DFT results

## orthorhombic Ti3W(001) surface (space group Cmcm), 4.4 Å thick layer
TM results
work function: 4.12 eV

## cubic perovskite BaNbO3 (space group Pm-3m), Cl substituting for O, 1 in 24
r2SCAN results
substitution energy: 4.69 eV